First-principles data

| crystal | space group | method | result | experimental value |
|---|---|---|---|---|
| SnAu₂Sr₂ | #15 | r²SCAN | unscreened plasma frequency 2.54 eV; √⟨v_F²⟩ 5.59 ×10⁵ m/s; figure of merit ρ_0λ 46.0 ×10⁻¹⁶ Ω m²; minimum plasma energy ħω_p 1.77 eV; highest plasma frequency ω_p in any direction 3.37 eV; product of resistivity and electron mean free path along the most favourable axis 27.9 ×10⁻¹⁶ Ω m² | - |
| NbCuO₃ | #167 | r²SCAN | C11 353 GPa; C12 199 GPa; C13 172 GPa; C33 287 GPa; C44 72.6 GPa; C14 -48.9 GPa | - |
| rutile tin(IV) oxide | - | r²SCAN shifted to the HSE06 gap | long-wavelength index of refraction 1.94; optical permittivity ε_opt 3.75; real part of the complex refractive index at 589 nm 1.98; long-wavelength birefringence 0.079; birefringence (λ = 589 nm) 0.074; ν_d 31 | refractive index = 2.045 (cassiterite, single crystal, at 589 nm, mean of principal indices), electronic permittivity = 4.1 (approximate value), size of the birefringence = 0.0973 (cassiterite, at 578 nm, 289 K) |
| CrKBrCl₂ | #123 | r²SCAN+U+rVV10 | occupation n_3p per Cl atom 5.6; normalized first moment of the occupied Cl 3p projected density of states about E_F -4.32 eV | - |